Simulation summary

ThFe4Co (P-6m2), (11-22) surface
functional: r2SCAN meta-GGA
surface energy: 2.12 J/m²

Fe3AlSi2 (P6/mmm), (11-20) surface
functional: r2SCAN meta-GGA
surface energy: 2.21 J/m²

2H-CdI2 (P-3m1), (01-13) face
functional: r2SCAN+rVV10
surface energy: 0.18 J/m²

monoclinic Pd5Te6 (C2/m), (131) face
functional: r2SCAN meta-GGA
surface energy: 0.34 J/m²